Simulation summary

- near-interfacial H_i defect in an a-HfO2/a-In2O3 stack, host a-In2O3, depth from interface 2: 6.8 Å, bonded neighbors: 1 O at q = +1, 2 In at q = -1: TASK (remark: one site in one model; not converged with the cell's size; its depth differs with its charge; the same calculation in HSE06 missed its lab check) disproportionation energy U_eff for 2 D^q → D^(q+1) + D^(q−1), q = 0 -4.93 eV
- N_O in a-Ga2O3, at an O site with original Ga–O bond lengths of 1.81, 1.89 and 1.90 Å: HSE06 (relaxed in HSE06) (remark: a learned potential made the glass; not checked against measurements, and a related check on crystals missed; one site in one model) effective Hubbard correlation energy U of the defect -0.04 eV